When the (001) surface of Ti5Ru6As (Immm) (19.3 Å film) is calculated with BEEF-vdW, the calculated energy gap is 0.00 eV.
We ran HISS+SOC on Cl6Li2Te (P-31m, #162) and found that its calculated energy gap is 3.54 eV.
When a (001)-oriented Ca3N3Ta surface (Cmcm, #63) (12.7 Å thick film) is calculated with HSE06, the calculated energy gap is 0.65 eV.
We ran HSE06 on a (11-20)-oriented CrMo2N4Ru surface (P3m1, #156) (7.0 Å thick film) and found that its calculated energy gap is 0.00 eV.